Computed values

* AlN (wurtzite), Sr content 8.33% and Si content 8.33% of cation sites, cell and ions relaxed to zero stress, single Al₄₀Sr₄Si₄N₄₈ SQS cell: r²SCAN+rVV10 mean bond distance of Sr to its bonded neighbours 2.344 angstrom